Simulation summary

silver gold sulfide AgAuS₂ (C2/m, No. 12), uniaxial [100] strain of -1% / r2SCAN+D3(BJ) / distance from Ag to its farthest first-shell neighbor 2.446 Å / mean transverse normal strain 0.247 %
Cs₂SrSe₂O₈ (R3̄m, No. 166) / PBEsol (remark: doubtful) / direction-averaged hole mass mh (harmonic mean) 8.534 m_e
SrScAgTe3 (Cmcm) / r²SCAN (remark: without LO-TO splitting) / highest phonon wavenumber at q = 0 (without LO–TO splitting) 211 cm⁻¹
Cu₂MnSiSe₄ (I4̄2m, No. 121) / r²SCAN / average volume per atom 21.6 A^3/atom
NiSi (Pmmn) / WC / computed band gap 0.00 eV [observed: NiSi (Pnma): band gap = 0 eV (metallic, no gap)]
AlBNAs (R3m, No. 160), (112̄0) in-plane biaxial strain of -2% / revM11 / computed minimum direct energy gap 6.474 eV
BaCu2SiS3Se (P1), on the lattice of BaCu2GeS3Se / HSE06 / computed band gap 2.46 eV
hexagonal-diamond Ge (P63/mmc), +1.6% biaxial strain in the (0001) plane / Tersoff (force field) / strain energy Es 6.442 meV atom⁻¹ / average in-plane normal stress (+ tensile, − compressive) 2.774 GPa
rock-salt ScS (Fm-3m), +1.2% uniaxial strain along [110] / PET-OMat-S (machine-learned potential) (remark: without LO-TO splitting) / highest phonon wavenumber at q = 0 (without LO–TO splitting) 306 cm⁻¹
strontium cadmium oxide Sr₂CdO₃ (I4/mmm, No. 139), under 4 GPa / PBEsol / lattice parameter a 3.511 Å / c 14.56 Å / calculated density 6.210 g/cc / avg. NN distance rNN 2.346 Å / shortest Cd–neighbor distance in the first coordination shell 2.342 Å / distance from Cd to its farthest first-shell neighbor 2.482 Å
scandium nitride Sc₂N (R3̄m, No. 166) / r2SCAN+rVV10 (remark: doubtful: it includes the strain energy of another functional's geometry) / enthalpy of formation -1.48 eV atom⁻¹
CaPtP (P-6m2) / OFR2 / average volume per atom 19.6 A^3/atom